Crystal, System, Method, Remark, ²⁷Al isotropic hyperfine coupling constant [MHz], ²⁷Al dipolar hyperfine coupling b (A_∥ = a_iso + 2b) [MHz]
wurtzite aluminum nitride, "Li-Mg pair (Li_Al–Mg_Al), charge 0, spin 3/2, about Cs symmetry, nucleus: Al with 4 N at 1.87 to 1.89 Å, 3.74 Å from the atom with the most spin, mean of 2 alike", PBEsol on HSE06 geometries, the isotropic part lacks core polarization, -6.73, 0.31
θ-alumina, "Si-Si pair (Si_Al–Si_Al), charge +1, spin 1/2, on the Al site with 4 O at a mean 1.77 Å and the Al site with 4 O at a mean 1.77 Å, about Cs symmetry, nucleus: Al with 6 O at 1.85 to 1.99 Å, 3.28 Å from the atom with the most spin, mean of 2 alike", PBEsol on HSE06 geometries, this charge is never the stable one; the isotropic part lacks core polarization, 39.6, 1.68